Simulation summary

[r²SCAN] a-GaZnO (Ga:Zn = 2:1), Zn atom (bonded to 4 O; 2.81 Å from the defect) at interstitial H (charge -1; as H on metal; nearest metals Ga at 1.6 Å, Zn at 2.1 Å, Zn at 2.8 Å, Ga at 2.9 Å and Zn at 3.5 Å) (remark: not checked against measurements; a learned potential made the glass; usually not the lowest form at this charge; includes a lasting rearrangement of the glass; without the cell's charged background, about 0.2 eV higher per unit of positive charge; with the core hole its sign may differ): initial-state Zn 1s binding-energy shift (relative to its element's mean in the defect-free film) = -0.46 eV, initial-state Zn 1s binding-energy shift (relative to the same atom without the defect) = -0.03 eV
[GGA-PBEsol] diffusion of the pair of substitutional Zr and a vacancy on Al sites in bulk CsCl-type IrAl (remark: not checked against measurements): migration barrier = 3.28 eV
[ωB97X-D3(BJ)] WO2Cl2 + SiHCl → WO2(SiHCl2)Cl (insertion, gas phase): reaction entropy at 298 K and 1 bar = -161.9 J/(mol K), zero-point contribution to the reaction enthalpy = 9.9 kJ/mol
[r²SCAN] a-InZnO (In:Zn = 1:3), O atom (bonded to 5 Zn; 3.42 Å from the defect) at an O vacancy holding one H (charge +1; as H on metal; the missing O was bonded to 1 In and 3 Zn; nearest metals Zn at 1.8 Å, Zn at 2.0 Å, In at 2.4 Å, Zn at 2.5 Å and Zn at 3.0 Å) (remark: not checked against measurements; a learned potential made the glass; without the cell's charged background, about 0.2 eV higher per unit of positive charge; with the core hole its sign may differ): initial-state O 1s binding-energy shift (relative to its element's mean in the defect-free film) = 0.01 eV, initial-state O 1s binding-energy shift (relative to the same atom without the defect) = 0.06 eV
[PBEsol on HSE06 geometries] zircon (ZrSiO4), nitrogen dopant on an oxygen site paired with a phosphorus dopant on a silicon site (NO–PSi), charge -1, spin 1/2, about C1 symmetry, nucleus: O with 1 P at 1.55 Å and 2 Zr at 2.25 to 2.27 Å, 2.27 Å from the atom with the most spin (remark: this charge is never the stable one): isotropic ¹⁷O hyperfine coupling a = 4.95 MHz, axial ¹⁷O hyperfine coupling b (A∥ = a + 2b) = -0.37 MHz, quadrupole coupling eQVzz/h of ¹⁷O = -4.79 MHz, net spin on the atom (in its Voronoi cell) = 0.024 electrons
[rev-vdW-DF2] α-cristobalite SiO2(101) with 4.9 single silanols per nm², band of the symmetric C-H stretch of CH3 bonded to Si (2 modes per cell) at the reacting site after the step O-H* + SiMe3(NEt2) → O-SiMe2(NEt2)* + CH4, 1.6 nm² cell (remark: the product may have lower forms): mean length of the stretching bonds = 1.103 Å
[ωB97M-V//ωB97X-D3(BJ)] ion-pair production in the gas phase (e + Ru(PF3)5 → Ru(PF3)4⁺ + PF3⁻ + e) (remark: not checked against measurements; the double hybrid and the other functionals disagree): thermochemical threshold energy at 0 K = 9.59 eV
[r²SCAN] an extra Ir atom in organosilicate glass (SiCOH) with one methyl group to each Si, charge +1, mean over cells' lowest sites (remark: the glass is a bond-switching model): Bader charge of Ir = 0.05 e, net spin moment = 0.0 μB
[DD-RSH-CAM] B1 PbS, gallium dopant on a lead site (GaPb) (remark: this method missed its lab check): highest stable charge = 1 e, lowest stable charge = 0.00 e
[r²SCAN] monoclinic HfO2 in P21/c, Y on Hf's site next to interstitial Cu, charge 0 (remark: such values missed their lab check): initial-state O 1s binding-energy shift from the perfect crystal (one atom 3.2 Å from the defect's centre) = 0.62 eV, initial-state O 1s binding-energy shift from the perfect crystal (one atom 3.3 Å from the defect's centre, the lower in value of 2 sorts there) = -0.18 eV, initial-state O 1s binding-energy shift from the perfect crystal (one atom 3.3 Å from the defect's centre, the higher in value of 2 sorts there) = 0.10 eV, initial-state O 1s binding-energy shift from the perfect crystal (one atom 3.7 Å from the defect's centre, the lower in value of 2 sorts there) = -0.23 eV, initial-state O 1s binding-energy shift from the perfect crystal (one atom 3.7 Å from the defect's centre, the higher in value of 2 sorts there) = 0.05 eV
[ωB97M-V//ωB97X-D3(BJ)] gaseous Mo(vtms)(CO)3, name: tricarbonyl(vinyltrimethylsilane)molybdenum (remark: not checked against measurements): adiabatic ionization energy = 6.86 eV
[HISS] wurtzite ZnO in P63mc, Cu on Zn's site next to a vacancy of Zn, net spin 2 μB at charge -1 and 1 μB at charge -2, in a metastable form at charge -1 (remark: from an extrapolated curve; such barriers missed their lab check, and real ones can be far lower): classical capture barrier from the configuration-coordinate curves (hole capture at charge -2) = 0.20 eV
[LAK ΔSCF on r²SCAN geometries] Mo(110)/a-Al2O3/Mo(110) stack with 6.2 extra O atoms per nm², added Y atom (bonded to 5 O at 2.12 to 2.39 Å and 1 Mo at 3.46 Å; 2.4 Å into the amorphous Al2O3 from the electrode's outer plane) at Y on Al's site (2.4 Å into the amorphous Al2O3 from the electrode's outer plane) in a stack (remark: atoms' shifts narrowly missed their lab check; one small model of the interface; the stack has a lower, rebuilt form; the oxide's binding energies are probably too high): difference of the Y 3d binding energy from that of gaseous YF3 (the solid's counted from the Fermi level, and the gas's from the vacuum level) = -9.06 eV
[PBEsol on HSE06 geometries] c-BN, carbon dopant on a boron site paired with a silicon dopant on a boron site (CB–SiB), charge +1, spin 1/2, about Cs symmetry, nucleus: N with 2 B at 1.49 Å and 1 Si at 1.63 Å, 2.07 Å from the atom with the most spin (remark: this charge is never the stable one): isotropic ¹⁴N hyperfine coupling a = 64.6 MHz, axial ¹⁴N hyperfine coupling b (A∥ = a + 2b) = 7.12 MHz, quadrupole coupling eQVzz/h of ¹⁴N = -1.06 MHz, net spin on the atom (in its Voronoi cell) = 0.140 electrons
[rev-vdW-DF2] Zr in place of one Ta atom 4.6 Å below the Ta(110) surface: height of Zr above the clean surface's top atoms = -4.56 Å, displacement of Zr from the lattice site = 0.02 Å, distance from Zr to the nearest Ta = 2.91 Å, Bader charge of Zr = 0.80 e, largest displacement of a host atom = 0.08 Å
[RPBE on r²SCAN geometries] Ni2Si in #62, vacancy-mediated silver diffusion, Ni sublattice, paired with V_Ni, lattice parameters b < a < c, rich limits at the elemental references or the onset of spontaneous vacancy formation, other compounds not considered (remark: the same calculation in r2SCAN missed its lab check; diffusion in real samples may be far faster): activation energy of diffusion with equilibrium vacancies (Ni-rich) = 2.03 eV, activation energy of diffusion with equilibrium vacancies (Si-rich) = 1.26 eV